Crystal & Space group & Method & Hole mass (harmonic mean over directions) [m_e] \\
\hline
tetragonal KCoC4O4 & I-4 & BEEF-vdW & 4.172 \\